DFT (PBE) run on Pt8V (space group I4/mmm) finished: formation enthalpy = -0.28 eV/atom
r2SCAN+U run on CoF6Pb (space group R-3) finished: max. atomic moment = 2.64 μ_B, magnetisation μ0M = 0.00 T, energy change from FM to the most stable non-FM ordering = -2 meV per magnetic atom
DFT (r2SCAN) run on Fe2MnSb (space group Fm-3m) finished: formation enthalpy = 0.17 eV/atom
DFT (PBEsol) run on Cs2F4Sr (space group Cmcm) finished: crystallographic density Dx = 4.36 g cm⁻³
DFT (r2SCAN) run on U2Ta (space group P6/mmm) finished: crystallographic density Dx = 19.00 g cm⁻³, energy above the convex hull of competing phases = 1 meV/atom, cohesive energy Ec = 6.29 eV/atom, density of states at the Fermi level = 1.34 per eV per atom
r2SCAN+rVV10 run on CrISe (space group Pmmn) finished: computed min. direct gap = 0.50 eV
DFT (r2SCAN) run on KS2V (space group I-42d) finished: computed E_gap = 0.00 eV
DFT (r2SCAN) run on Na2O6TcU (space group P2_1/c) finished: volume = 12.5 Å³ per atom
hybrid DFT (HSE06) run on BaHfO8Rb2Si2 (space group P-3m1) finished: formation enthalpy = -2.87 eV/atom
DFT (r2SCAN) run on Sr2CrMn2As2O2 (space group I4/mmm) finished: max. atomic moment = 3.86 μ_B, magnetisation μ0M = 0.00 T, energy change from FM to the most stable non-FM ordering = -366 meV per magnetic atom
DFT (r2SCAN) run on MoN3Nb5 (space group Cm) finished: modulus of rigidity (G) = 132.2 GPa, tensile modulus = 342 GPa
DFT (r2SCAN) run on ScCo2 (space group Fd-3m) finished: total magnetic moment per atom = 0.70 Bohr magnetons per atom